Computed values

Calculations on a substrate-free HfO2 film with a thickness of 6 cation layers, cut parallel to the (001) plane of the polar Pca21 crystal (polar axis c, with 1 × (O replaced by NH) on each face per 26 Å² cell, faces named by its polarization as cut) with HSE06 on r2SCAN+rVV10 geometries (remark: not checked against measurements; the film left that phase as it relaxed, and what it became depends on the search; rough, as the bare film leaves this phase) yield an E(products) − E(reactants) per O replaced by NH when the bare slab reacts with NH3 and liberates H2O of 1.048 eV. Calculations on a free-standing (001) film of 6 cation layers cut from polar orthorhombic (Pca21) ZrO2 (polar axis c, with 2 NH3 taken up on each face per 27 Å² cell, faces named by its polarization as cut) with r2SCAN on r2SCAN+rVV10 geometries (remark: not checked against measurements; the film left that phase as it relaxed, and what it became depends on the search; rough, as the bare film leaves this phase) yield a mean NH3 uptake energy per molecule, relative to the adsorbate-free film (negative if downhill) of -0.810 eV. Calculations on a substrate-free Hf0.5Zr0.5O2 film with a thickness of 8 cation layers, cut parallel to the (001) plane of the polar Pca21 crystal (polar axis c, Hf and Zr in alternate planes, with 2 H2O taken up on each face per 26 Å² cell, faces named by its polarization as cut) with PBEsol on r2SCAN+rVV10 geometries (remark: the same calculation in r2SCAN+rVV10 missed its lab check; the film left that phase as it relaxed, and what it became depends on the search; rough, as the bare film leaves this phase) yield a mean H2O uptake energy per molecule, relative to the adsorbate-free film (negative if downhill) of -1.561 eV.